Simulation summary

Within r²SCAN ΔSCF on r²SCAN+rVV10 geometries, a C atom (in a molecule with no bond to the surface; bonded to 2 H and 2 C; one of 5 alike) of intact adsorbed (1,5-cyclooctadiene)(ethylcyclopentadienyl)iridium on α-cristobalite SiO2(101) with 4.9 single silanols per nm² (coverage 0.61 per nm²) (remark: not checked against measurements) is found to have a core-level C 1s binding-energy shift (relative to C bonded to 2 H and 2 C in gaseous Ir(EtCp)(cod), a mean over 5 such atoms) of 0.03 eV, an initial-state part of the C 1s shift (relative to C bonded to 2 H and 2 C in gaseous Ir(EtCp)(cod), a mean over 5 such atoms) of 0.51 eV and a final-state (screening) part of the C 1s shift (relative to C bonded to 2 H and 2 C in gaseous Ir(EtCp)(cod), a mean over 5 such atoms) of -0.48 eV.